Calculations on an In atom (bonded to 5 O; to 6 O without the defect; 2.20 Å from the defect) at an O vacancy (charge +2; the missing O was bonded to 1 In, 1 Ga and 1 Zn; nearest metals In at 2.2 Å, Ga at 2.4 Å, Zn at 2.7 Å, Zn at 2.8 Å and In at 3.2 Å) in am-InGaZnO4 with DFT-r2SCAN (remark: such values missed their lab check, which had only other elements; a learned potential made the glass) yield a quadrupole coupling C_Q of ¹¹⁵In of 189 MHz and a field-gradient asymmetry η of 0.56.